According to r2SCAN, V4AuAl3 (No. 71) has a smallest vanadium–vanadium separation d_min of 2.53 Å, a distance between the nearest vanadium and aluminum atoms of 2.59 Å and a distance between the nearest gold and aluminum atoms of 2.68 Å.
At the r2SCAN level, Pd2AgZn5 (No. 139) shows a distance between the nearest palladium and zinc atoms of 2.60 Å, a distance between the nearest silver and zinc atoms of 2.69 Å and a smallest zinc–zinc separation d_min of 2.69 Å.
According to r2SCAN, ZrCr6Ge6 (Amm2) has a smallest chromium–chromium separation d_min of 2.50 Å, a distance between the nearest chromium and germanium atoms of 2.54 Å, a smallest germanium–germanium separation d_min of 2.62 Å and a distance between the nearest zirconium and germanium atoms of 2.83 Å.
At the r2SCAN level, SrPd2Al3 (No. 63) shows a distance between the nearest palladium and aluminum atoms of 2.52 Å and a distance between the nearest strontium and aluminum atoms of 3.31 Å.
According to r2SCAN, Ca3MgZn3 (No. 12) has a smallest zinc–zinc separation d_min of 2.52 Å, a distance between the nearest magnesium and zinc atoms of 2.74 Å and a distance between the nearest calcium and zinc atoms of 3.14 Å.
According to r2SCAN, KAu3Si2 (No. 12) has a distance between the nearest gold and silicon atoms of 2.42 Å and a distance between the nearest potassium and gold atoms of 3.37 Å.
According to r2SCAN, CoRh3 (No. 221) has a distance between the nearest cobalt and rhodium atoms of 2.66 Å.
At the r2SCAN level, ZrCoZn2 (No. 63) shows a distance between the nearest cobalt and zinc atoms of 2.44 Å and a distance between the nearest zirconium and cobalt atoms of 2.60 Å.
According to r2SCAN, YRh2GaGe (No. 107) has a distance between the nearest rhodium and germanium atoms of 2.42 Å, a distance between the nearest rhodium and gallium atoms of 2.45 Å and a distance between the nearest yttrium and gallium atoms of 3.20 Å.
According to r2SCAN+rVV10, C18H20O2 (P-1) has a distance between the nearest hydrogen and oxygen atoms of 0.97 Å, a distance between the nearest carbon and hydrogen atoms of 1.08 Å, a distance between the nearest carbon and oxygen atoms of 1.35 Å and a smallest carbon–carbon separation d_min of 1.39 Å.
According to r2SCAN, Sc2Ti4Al3C3 (No. 15) has a distance between the nearest titanium and carbon atoms of 2.09 Å, a distance between the nearest scandium and carbon atoms of 2.33 Å and a smallest aluminum–aluminum separation d_min of 2.72 Å.
At the r2SCAN level, Ni12GaGe3 (No. 123) shows a distance between the nearest nickel and germanium atoms of 2.48 Å, a smallest nickel–nickel separation d_min of 2.49 Å and a distance between the nearest nickel and gallium atoms of 2.50 Å.
At the r2SCAN+U level, AgMgVCl6 (No. 163) shows a distance between the nearest vanadium and chlorine atoms of 2.40 Å, a distance between the nearest magnesium and chlorine atoms of 2.50 Å and a distance between the nearest silver and chlorine atoms of 2.76 Å.
According to r2SCAN, Zr2NbPt (No. 40) has a distance between the nearest zirconium and niobium atoms of 2.65 Å, a smallest zirconium–zirconium separation d_min of 2.69 Å and a distance between the nearest niobium and platinum atoms of 2.96 Å.
According to r2SCAN+rVV10, ordered LiInTe1.5Se0.5 (No. 5) has a distance between the nearest lithium and selenium atoms of 2.53 Å, a distance between the nearest indium and selenium atoms of 2.62 Å and a distance between the nearest lithium and tellurium atoms of 2.74 Å.
According to r2SCAN, TaMo2 (Cmcm) has a smallest molybdenum–molybdenum separation d_min of 2.70 Å and a distance between the nearest tantalum and molybdenum atoms of 2.76 Å.
According to r2SCAN, NaSrLaF6 (P3) has a distance between the nearest sodium and fluorine atoms of 2.35 Å, a distance between the nearest lanthanum and fluorine atoms of 2.41 Å and a distance between the nearest strontium and fluorine atoms of 2.49 Å.
At the r2SCAN level, Y3Cu2Ge3 (No. 63) shows a distance between the nearest copper and germanium atoms of 2.45 Å and a distance between the nearest yttrium and germanium atoms of 2.95 Å.
At the r2SCAN+rVV10 level, Tl3PbI5 (No. 19) shows a distance between the nearest lead and iodine atoms of 3.15 Å and a distance between the nearest thallium and iodine atoms of 3.41 Å.
At the r2SCAN level, YB12H12 (No. 15) shows a distance between the nearest boron and hydrogen atoms of 1.19 Å and a distance between the nearest yttrium and hydrogen atoms of 2.26 Å.
At the r2SCAN+rVV10 level, FrSbO3 (No. 148) shows a distance between the nearest antimony and oxygen atoms of 2.00 Å and a distance between the nearest francium and oxygen atoms of 2.81 Å.
At the r2SCAN level, Ra4Ce3O10 (I4/mmm) shows a distance between the nearest cerium and oxygen atoms of 2.23 Å and a distance between the nearest radium and oxygen atoms of 2.67 Å.
At the r2SCAN+rVV10 level, ordered Rb0.5Na0.5AuSe (No. 38) shows a distance between the nearest gold and selenium atoms of 2.43 Å, a distance between the nearest sodium and gold atoms of 3.03 Å and a distance between the nearest rubidium and selenium atoms of 3.30 Å.
According to r2SCAN, MgNi7 (No. 225) has a distance between the nearest magnesium and nickel atoms of 2.50 Å and a smallest nickel–nickel separation d_min of 2.50 Å.
At the r2SCAN level, ScMgZn2 (No. 63) shows a distance between the nearest magnesium and zinc atoms of 2.75 Å and a distance between the nearest scandium and zinc atoms of 2.86 Å.
According to r2SCAN, rhombohedral PrOF has a distance between the nearest praseodymium and oxygen atoms of 2.39 Å and a distance between the nearest praseodymium and fluorine atoms of 2.55 Å.
At the r2SCAN+rVV10 level, La2SnSe (No. 141) shows a distance between the nearest lanthanum and selenium atoms of 3.12 Å and a distance between the nearest lanthanum and tin atoms of 3.17 Å.
According to r2SCAN+rVV10, CsCuZrSe3 (Cmcm) has a distance between the nearest copper and selenium atoms of 2.40 Å, a distance between the nearest zirconium and selenium atoms of 2.71 Å and a distance between the nearest cesium and selenium atoms of 3.54 Å.
According to r2SCAN, ZrNb2Al2 (No. 127) has a smallest aluminum–aluminum separation d_min of 2.51 Å, a distance between the nearest niobium and aluminum atoms of 2.70 Å and a distance between the nearest zirconium and aluminum atoms of 2.87 Å.
At the r2SCAN level, BaIr2Al5 (Immm) shows a distance between the nearest iridium and aluminum atoms of 2.34 Å and a distance between the nearest barium and aluminum atoms of 3.62 Å.
At the r2SCAN level, ordered K0.5Na0.5YF4 (No. 47) shows a distance between the nearest yttrium and fluorine atoms of 2.28 Å, a distance between the nearest sodium and fluorine atoms of 2.46 Å and a distance between the nearest potassium and fluorine atoms of 2.55 Å.
According to r2SCAN, Mg5Sn3 (No. 65) has a distance between the nearest magnesium and tin atoms of 2.84 Å.